Computed values

formula & symmetry & functional & result \\
\hline
PdPS₄ & P1̄, #2 & r2SCAN+rVV10 & states at the Fermi level per eV per atom of its element (Pd 4d) 0.69; states at the Fermi level per eV per atom of its element (P 3p) 0.030; states at the Fermi level per eV per atom of its element (S 3p) 0.66 \\
Cs₂PaO₄ & I4/mmm, #139 & r²SCAN & formation energy -2.7 eV/atom \\
Al11S16 & P-4m2 & r²SCAN & unscreened plasma energy of free electrons 2.23 eV; least unscreened plasma energy over polarisations 2.00 eV; lowest plasmon 1.05 eV; width of clear window above plasmon 3.39 eV; sunlight absorbed by an opaque piece 80 %; daylight through a 10 nm film 93 % \\
YMnTe₃ & P2₁/m, #11 & r2SCAN+rVV10 & bulk modulus 52 GPa \\
ordered Hf₀.₇₅Ti₀.₂₅Cr₂ & P3m1, #156 & r²SCAN & states at the Fermi level per eV per atom of its element (Hf 5d) 0.26; states at the Fermi level per eV per atom of its element (Ti 3d) 0.40; states at the Fermi level per eV per atom of its element (Cr 3d) 0.58 \\
Heusler Co2NbAl & Fm-3m & r²SCAN & mean Bader charge (Co) -1.32 e; mean Bader charge (Nb) 1.05 e; mean Bader charge (Al) 1.59 e \\
RbGd(SeO₄)₂ & C2/m, #12 & r²SCAN & other spins edge below the valence band top 0.02 eV; other spins edge above the conduction band bottom 0.10 eV \\
LaYbS3 & Pnma & r²SCAN & gap slope with pressure 5.0 meV/GPa; calculated gap slope with log volume -0.33 eV; calculated least direct gap slope with log volume -0.46 eV; log moment slope with log volume -0.04; hydrostatic bulk modulus 65.7 GPa \\
Ru2TiGe & Fm-3m & r²SCAN & shear modulus 133 GPa; Young's modulus 339 GPa; Poisson ratio 0.27; density 9.73 g/cm³; hydrostatic bulk modulus 250 GPa; universal anisotropy index 0.03 \\
C₁₈H₁₂N₂O₄ & C2/c, #15 & r2SCAN+rVV10 & mean Bader basin volume (C) 10.7 Å³; mean Bader basin volume (H) 6.5 Å³; mean Bader basin volume (O) 16.4 Å³; mean Bader basin volume (N) 7.1 Å³ \\
CeZrV₂O₆ & R3, #146 & r2SCAN+U & field gradient Vzz (Zr) 8.46 ×10²¹ V/m²; field gradient's asymmetry (Zr) 0.00; quadrupole coupling size (Zr) 36.0 MHz; highest NQR line (Zr) 10.8 MHz \\
La3YRu2 & C2/m & r²SCAN & plasma frequency 2.70 eV; rms Fermi velocity 3.59 ×10⁵ m/s; resistivity times mean free path 26.1 ×10⁻¹⁶ Ω m²; lowest plasma frequency 2.01 eV; highest plasma frequency 3.09 eV; resistivity times mean free path along best axis 21.7 ×10⁻¹⁶ Ω m² \\